DFT results

PET-OMat-S (machine-learned potential) run on As1 Ga2 In1 Sb2 (Imm2) finished: frequency of the lowest Γ-point optical mode (negative values denote imaginary frequencies) = 52.70 cm⁻¹
r2SCAN meta-GGA run on ThB6 (Pm-3m), +1.6% biaxial strain in the (001) plane finished: frequency of the lowest Γ-point optical mode (negative values denote imaginary frequencies) = 162.4 cm⁻¹
PET-OMat-S (machine-learned potential) run on Co3 Pb2 (R-3m) finished: frequency of the lowest Γ-point optical mode (negative values denote imaginary frequencies) = 38.51 cm⁻¹
SevenNet-0 (machine-learned potential) run on Hf1 O4 Sn1 (P-4m2) finished: frequency of the lowest Γ-point optical mode (negative values denote imaginary frequencies) = -38.96 cm⁻¹
PET-OMAD-S (machine-learned potential) run on H2 S1 Si1 (P4/mmm) finished: frequency of the lowest Γ-point optical mode (negative values denote imaginary frequencies) = -134.7 cm⁻¹
GGA-PBEsol run on 1T-palladium ditelluride finished: frequency of the lowest Γ-point optical mode (negative values denote imaginary frequencies) = 75.55 cm⁻¹
GGA-PBE run on beta-silver iodide (P6_3mc) finished: frequency of the lowest Γ-point optical mode (negative values denote imaginary frequencies) = 17.68 cm⁻¹
PET-MAD-S 1.6 (machine-learned potential) run on Ga1 Sb2 Sc1 (R-3m) finished: frequency of the lowest Γ-point optical mode (negative values denote imaginary frequencies) = 91.76 cm⁻¹